formula & symmetry & case & functional & remark & isotropic ⁶⁹Ga hyperfine coupling a [MHz] & axial ⁶⁹Ga hyperfine coupling b (A∥ = a + 2b) [MHz] \\
\hline
α-gallium mononitride & - & defect pair of Mn on the Ga site and a N-site vacancy, charge +2, spin 3/2, about Cs symmetry, nucleus: Ga with 4 N at 1.93 to 1.95 Å, 3.24 Å from the atom with the most spin, mean of 2 alike & hybrid DFT (HSE06) & may be spin-contaminated; the isotropic part lacks core polarization & 23.5 & 1.74 \\
β-gallium sesquioxide & No. 12 & defect pair of Mg on the Ga site and Zn on the Ga site, charge 0, spin 1, on the Ga site with 4 O at a mean 1.84 Å and the Ga site with 6 O at a mean 2.00 Å, about C1 symmetry, nucleus: Ga with 4 O at 1.81 to 1.89 Å, 1.89 Å from the atom with the most spin & r2SCAN on HSE06 geometries & the ground state is unsure; the isotropic part lacks core polarization; in a test radical the isotropic part was over 25% off the all-electron value & -38.1 & -0.68 \\
zinc-blende gallium monoarsenide & No. 216 & Pd on the Ga site, charge 0, spin 3/2, about Td symmetry, nucleus: Ga with 4 As at 2.45 Å, 6.92 Å from the atom with the most spin, mean of 12 alike & DD-PBE0 on HSE06 geometries & the ground state is unsure; the isotropic part lacks core polarization & 0.95 & 0.20 \\
zinc-blende GaP & F-43m & P on Ga's site, charge +1, spin 1/2, about C3v symmetry, nucleus: Ga with 4 P at 2.35 to 2.43 Å, 4.57 Å from the atom with the most spin, mean of 6 alike & PBEsol on HSE06 geometries & the isotropic part lacks core polarization & -3.89 & -0.43 \\